{"formula": "amorphous SiO2 surface bearing 4.1 OH groups per nm²", "case": "reaction O-[C5H13O2Si]* + Hf(MeCp)2Me(OMe) → O-Hf(MeCp)2(OMe)* + [C5H13O2Si]Me (Hf(MeCp)2Me(OMe) = methoxo(methyl)bis(methylcyclopentadienyl)hafnium) at a full inhibitor layer of trimethoxy(propyl)silane (bound by Si(nPr)(OMe)3 + H* → SiC5H13O2* + CH4O; 2.8 per nm²), less one molecule per cell,, 1.45 nm² supercell", "xc": "r²SCAN+rVV10", "remark": "a spectator ligand has slipped on or left its metal; an unconfirmed saddle; one patch of a glass that a learned potential made; the slab has a lower form", "reacting Si–C bond distance at the saddle point [Å]": 1.87, "reacting Hf–O bond distance at the saddle point [Å]": 2.36, "reacting Si–O bond distance at the saddle point [Å]": 2.00, "reacting Hf–C bond distance at the saddle point [Å]": 2.81}
{"formula": "hydroxylated monoclinic ZrO2 (-111) surface with a bridging OH density of 4.5 nm⁻²", "case": "reaction O-[C5H13O2Si]* + Ru(EtCp)2 → O-Ru(EtCp)* + [C5H13O2Si]EtCp* (Ru(EtCp)2 = bis(ethylcyclopentadienyl)ruthenium) at a full inhibitor layer of trimethoxy(propyl)silane (bound by Si(nPr)(OMe)3 + H* → SiC5H13O2* + CH4O; 2.3 per nm²), less one molecule per cell,, 1.33 nm² supercell", "xc": "r²SCAN+rVV10", "reacting Si–C bond distance at the saddle point [Å]": 2.06, "reacting Ru–O bond distance at the saddle point [Å]": 2.07, "reacting Si–O bond distance at the saddle point [Å]": 2.34, "transition-state Ru···C separation, minimum of 5 reacting pairs [Å]": 2.26, "transition-state Ru···C separation, maximum of 5 reacting pairs [Å]": 3.84}
{"formula": "amorphous TiO2 with 4.1 OH per nm²", "case": "reaction O-[C4H12NSi]* + Ru(EtCp)2 → O-Ru(EtCp)* + [C4H12NSi]EtCp* (Ru(EtCp)2 = bis(ethylcyclopentadienyl)ruthenium) at a full inhibitor layer of bis(dimethylamino)dimethylsilane (bound by SiMe2(NMe2)2 + H* → SiC4H12N* + C2H7N; 2.0 per nm²), 1.46 nm² cell", "xc": "r²SCAN+rVV10", "remark": "one patch of a glass that a learned potential made", "reacting Si–C bond distance at the saddle point [Å]": 1.96, "reacting Ru–O bond distance at the saddle point [Å]": 2.18, "reacting Si–O bond distance at the saddle point [Å]": 2.17, "transition-state Ru···C separation, minimum of 5 reacting pairs [Å]": 2.13, "transition-state Ru···C separation, maximum of 5 reacting pairs [Å]": 2.73}